Computed values

With r²SCAN+rVV10, we obtain for GaN(0001), with three F for every four top Ga atoms, after adsorbing 7.6 HF per nm² (1.05 nm² cell) (remark: a rebuilt layer, which a real surface needn't reach; the polar slab has an unscreened field) a mean Bader charge before the modification (lifted surface Ga bonded to 3 F of the added atoms) of 1.80 e, a mean Bader charge after the modification (lifted surface Ga bonded to 3 F of the added atoms) of 2.18 e, a mean length of the intact back bonds to F before the modification (lifted surface Ga bonded to 3 F of the added atoms) of 1.950 Å and a mean length of the intact back bonds to F after the modification (lifted surface Ga bonded to 3 F of the added atoms) of 1.936 Å.